First-principles data

- Ba4Mg3Al (P4/mmm, #123): r²SCAN+SOC density of states N(E) averaged over approximately EF ± 0.2 eV 0.809 states/eV per atom
- ZrSi2 (Cmcm), at 20 GPa: DFT-PBEsol density of states N(E) averaged over approximately EF ± 0.2 eV 0.180 states/eV per atom